Simulation summary

Formula & Symmetry & System & Functional & Remark & ²⁹Si Fermi contact term [MHz] & Anisotropic ²⁹Si hyperfine constant b (A∥ = a + 2b) [MHz] \\
\hline
4H-silicon carbide & P6$_{3}$mc & Mg-C pair (Mg$_{Si}$–C$_{i}$), 4H polytype, charge -1, spin 1/2, on the quasi-cubic site of Si, about Cs symmetry, nucleus: Si with 4 C at 1.78 to 1.87 Å, 1.78 Å from the atom with the most spin, mean of 2 alike & r2SCAN on HSE06 geometries & the isotropic part lacks core polarization & -94.4 & -11.2 \\
silicon-I & - & S at a substitutional site (SSi), charge +1, spin 1/2, about Td symmetry, nucleus: Si with 4 Si at 2.36 Å, 6.59 Å from the atom with the most spin, mean of 12 alike & hybrid DFT (HSE06) & the isotropic part lacks core polarization & -3.12 & 0.01 \\
alpha-quartz silica & - & substitutional Ir impurity at the Si site (IrSi), charge -1, spin 1, about C2 symmetry, nucleus: Si with 4 O at 1.60 to 1.62 Å, 3.03 Å from the atom with the most spin, mean of 2 alike & r2SCAN on HSE06 geometries & the isotropic part lacks core polarization & 3.71 & -0.51 \\